{"compound": "YScSi2O7", "space_group": "C2", "system": "+1% biaxial strain in the (001) plane", "method": "DFT-PBE", "longest distance from Si to its first shell of neighbours [Å]": 1.654, "strain normal to the (001) plane [%]": -1.035}
{"compound": "ZrHfGe2Si2", "space_group": "C2, no. 5", "system": "-0.75% uniaxial strain along [001]", "method": "DFT-PBEsol", "longest distance from Si to its first shell of neighbours [Å]": 3.418, "mean transverse strain [%]": 0.153}
{"compound": "SnSiO4", "space_group": "P2, no. 3", "system": "+2.4% biaxial strain in the (010) plane", "method": "DFT-PBEsol", "longest distance from Si to its first shell of neighbours [Å]": 1.652, "strain normal to the (010) plane [%]": -2.468}
{"compound": "Hf3Ni2Si3", "space_group": "Cmcm, no. 63", "system": "+1% biaxial strain in the (001) plane", "method": "DFT-PBE", "longest distance from Si to its first shell of neighbours [Å]": 2.952, "strain normal to the (001) plane [%]": -0.661}